Computed values

* CHC(O)CHCC on Rh(100): r2SCAN+rVV10//rev-vdW-DF2 (remark: the same calculation in rev-vdW-DF2 missed its lab check) formation energy (against CH4(g), H2O(g) and H2(g)) 6.23 eV
* SiH2Cl adsorbed on Si-terminated tetragonal MoSi2(112) precovered with 3.6 (Cp) per nm², A = 1.65 nm²: optB88-vdW//rev-vdW-DF2 (remark: the same calculation in rev-vdW-DF2 missed its lab check on clean surfaces; the search may have missed a lower arrangement of the layer) formation energy (against SiH4(g), HCl(g) and H2(g)) -0.93 eV
* near-interfacial Ga_i defect in an a-Al2O3/a-InGa3Zn2O8 stack, 6.8 Å into the amorphous InGa3Zn2O8 from interface 1, bonded to 4 O at charge +3, bonded to 1 In + 3 O at charge +1, Fermi level at the VBM of amorphous InGa3Zn2O8, against α-Ga: DFT (r2SCAN) (remark: one site in one model; not converged with the cell's size; not checked against measurements) formation energy (charge +3) -6.08 eV, formation energy (charge +1) -1.81 eV
* SiH3SiH2SiH2 adsorbed on Si-terminated MnP-type RhSi(011) (axes b < a < c) precovered with 4.4 PF3 per nm², 1.58 nm² cell: r2SCAN+rVV10//rev-vdW-DF2 (remark: the same calculation in rev-vdW-DF2 missed its lab check on clean surfaces) formation energy (against SiH4(g) and H2(g)) -0.53 eV, change in adsorption energy from the clean surface (positive if weaker) 1.49 eV